DFT results

When FrIF6 (R-3, #148) is calculated with r2SCAN, the average QTAIM atomic volume of Fr is 40.8 Å3, the average QTAIM atomic volume of I is 11.9 Å3 and the average QTAIM atomic volume of F is 17.6 Å3.
We ran r2SCAN on Sc3InO (Imma, #74) and found that its volume is 17.9 Å3/atom.
We ran r2SCAN+U on Ba2Gd2Co4O11 (P2/m, #10) and found that its elastic shear modulus is 75.1 GPa, its modulus of elasticity in tension is 193 GPa, its Poisson ratio (ν) is 0.28, its density ρ is 7.14 g/cm^3, its bulk modulus is 148 GPa and its universal anisotropic index is 0.19.
We ran r2SCAN on BiPdSe (P213, #198) and found that its imaginary part of the interband dielectric function at 3 eV is 18 and its imaginary part of the interband dielectric function at 5 eV is 5.3.
We ran r2SCAN on SnW2O8 (P2/c, #13) and found that its elastic modulus c11 is 187 GPa, its elastic modulus c12 is 68.2 GPa, its elastic modulus c13 is 75.0 GPa, its elastic modulus c22 is 208 GPa, its elastic modulus c23 is 96.9 GPa and its elastic modulus c33 is 201 GPa.
When Ta2Ru3Sn2 (R3m, #160) is calculated with r2SCAN, the number of electrons in occupied 5p states per Sn atom is 2.8 and the band center ε_5p − E_VBM of occupied Sn states is -3.79 eV.
We ran r2SCAN+rVV10 on K2Na2HgP2 (R-3m, #166) and found that its n-type DOS effective mass is 1.6 m_0, its effective conduction band density of states (300 K) is 4.9e+19 per cm³, its energy separation to the next conduction band is 1.40 eV, its effective mass of holes is 3.4 m_0, its density of states effective mass of holes is 6.6 m_0 and its effective valence band density of states (300 K) is 4.2e+20 per cm³.
We ran r2SCAN on ZrTiPdCu (P4mm, #99) and found that its σ_abs/V for a small spherical nanoparticle in water at λ = 400–700 nm is 14 μm²/μm³ and its σ_abs/V for a small spherical nanoparticle in water at λ = 700–1350 nm is 4.3 μm²/μm³.
We ran r2SCAN on Zr4In3Al (P4/mmm, #123) (remark: metallic, and in good metals electrons carry most of the heat) and found that its bulk-to-shear modulus ratio is 1.86, its longitudinal elastic wave velocity (vl) is 4.95 km s⁻¹, its speed of sound (transverse waves) is 2.77 km s⁻¹, its Debye sound velocity vD is 3.08 km s⁻¹, its Debye temperature θD is 331 K and its minimum lattice contribution to the thermal conductivity is 0.76 W m-1 K-1.
When SrWN3 (P1, #1) is calculated with r2SCAN, the hole mass 29° off the bc-plane normal is 1.1 m_0, the hole effective mass at 5° from [1−1−1] is 1.3 m_0 and the hole effective mass at 3° from [01−1] is 33 m_0.
We ran r2SCAN on LaPd8P2 (C2/m, #12) and found that its imaginary part of the interband dielectric function at 0.5 eV is 63, its imaginary part of the interband dielectric function at 0.75 eV is 48, its imaginary part of the interband dielectric function at 1 eV is 42, its imaginary part of the interband dielectric function at 1.25 eV is 32, its imaginary part of the interband dielectric function at 1.5 eV is 26 and its imaginary part of the interband dielectric function at 2 eV is 19.
We ran r2SCAN on Na3InAs2 (P21/c, #14) and found that its average QTAIM atomic volume of Na is 10.3 Å3, its average QTAIM atomic volume of In is 24.2 Å3 and its average QTAIM atomic volume of As is 43.6 Å3.
We ran r2SCAN on Rh4IrPd (P4/mmm, #123) and found that its Rh 4d projected DOS at the Fermi level (states/eV per Rh atom) is 1.54, its Ir 5d projected DOS at the Fermi level (states/eV per Ir atom) is 0.85 and its Pd 4d projected DOS at the Fermi level (states/eV per Pd atom) is 1.26.
When Y6IrAg5 (Cmmm, #65) is calculated with r2SCAN, the width of the hyperbolic region is 0.00 eV and the average interband dielectric loss factor ε″ over the 800–2500 nm band is 27.
We ran r2SCAN on Sr2Pt2Ga (Immm) and found that its strontium electric field gradient (Vzz) is -6.49 ×10²¹ V/m², its EFG asymmetry parameter η at the Sr site is 0.49, its modulus of the strontium nuclear quadrupole coupling e²Qq/h is 47.9 MHz, its highest ν_NQR(Sr) is 7.82 MHz, its gallium electric field gradient (Vzz) is 8.65 ×10²¹ V/m² and its EFG asymmetry parameter η at the Ga site is 0.36.
When Ba2PCl (R-3m, #166) is calculated with r2SCAN+rVV10, the n-type DOS effective mass is 1.1 m_0, the effective conduction band density of states (300 K) is 3e+19 per cm³, the energy separation to the next conduction band is 2.29 eV, the effective mass of holes is 3.8 m_0, the density of states effective mass of holes is 11 m_0 and the effective valence band density of states (300 K) is 8.9e+20 per cm³.
We ran r2SCAN on CeMgSn (Pnma) and found that its magnitude of the Ce spin magnetic moment with spin-orbit coupling is 1.34 μ_B and its net spin moment μS from a spin-orbit calculation is 1.91 μB per formula unit.
When Fe-57 Mossbauer data on TaFeP (Pnma, #62) is calculated with r2SCAN, the iron isomer shift referenced to α-Fe foil is 0.22 mm/s, the electric quadrupole splitting at the iron nucleus is 0.37 mm/s, the iron electric field gradient (Vzz) is 2.01 ×10²¹ V/m² and the EFG asymmetry parameter η at the Fe site is 0.81.
We ran r2SCAN+rVV10 on C3H4EuN4O3 (P21/c, #14) and found that its number of electrons in occupied 2p states per O atom is 4.5, its band center ε_2p − E_VBM of occupied O states is -7.96 eV, its number of electrons in occupied 2p states per N atom is 3.2, its band center ε_2p − E_VBM of occupied N states is -6.74 eV, its number of electrons in occupied 1s states per H atom is 0.2 and its band center ε_1s − E_VBM of occupied H states is -10.16 eV.
We ran r2SCAN+rVV10 on Ba2Ag2SbP (P-6m2, #187) and found that its Ag–P nearest-neighbor distance is 2.70 Å, its Ag–Sb nearest-neighbor distance is 2.70 Å and its Ba–Ag nearest-neighbor distance is 3.45 Å.
We ran r2SCAN on Ru4PdAl5 (P4/mmm) and found that its density of states at the Fermi level is 0.61 per eV per atom.
When FeCo2Pt (I4/mmm, #139) is calculated with r2SCAN, the ⟨q_Bader⟩(Fe) is 0.55 e, the ⟨q_Bader⟩(Co) is 0.24 e and the ⟨q_Bader⟩(Pt) is -1.03 e.
We ran r2SCAN on TaPd2Pt4 (C2/m, #12) and found that its elastic modulus c44 is 115 GPa, its elastic modulus c55 is 73.3 GPa, its elastic modulus c66 is 118 GPa, its elastic modulus c15 is -15.1 GPa, its elastic modulus c25 is -1.8 GPa and its elastic modulus c35 is 22.3 GPa.
We ran r2SCAN with spin–orbit coupling on LaCuOTe (P4/nmm, #129) and found that its SOC-induced valence-band spin splitting is 0.00 meV, its α (VB spin splitting) is 0.00 eV Å, its spin splitting of the conduction band is 0.00 meV and its spin-splitting parameter α of the conduction band is 0.00 eV Å.